In2SeS (space group P6_3mc) by PET-OMat-S+D3(BJ) (machine-learned potential) => elastic constant C44 10.06 GPa
ScLuO3 (space group R3m), in the InScO3 lattice by DFT (PBEsol) => mean distance to the nearest neighbour 2.076 Å, mean distance from the Lu site to its 6 nearest neighbours 2.234 Å
Pt (space group Fm-3m) by DFT (PBEsol) => bulk modulus 285 GPa; vs experiment: bulk modulus 282.7 GPa (298 K)
PdCoSi2 (space group P2_1) by PET-OMat-S (machine-learned potential) => volume 12.6 Å³ per atom
MgTe (space group Fm-3m), started as P3121 by PET-MAD-S 1.6+D3(BJ) (machine-learned potential) => shear modulus (Hill average) 32.62 GPa, Young's modulus (Hill average) 79.55 GPa, elastic constant C11 95.88 GPa, elastic constant C12 22.91 GPa, elastic constant C44 30.27 GPa, energy relative to the rocksalt structure 0.00 meV/atom
InB3N4 (space group Amm2) by rVV10 => volume 11.8 Å³ per atom
Ni3Pt3FeCo (space group P-4m2) by DFT (PBEsol) (remark: doubtful: it includes the strain energy of another functional's geometry) => formation energy -0.09 eV per atom
GeSnO3 (space group Pm-3m) by PBE0 => calculated smallest direct gap 4.229 eV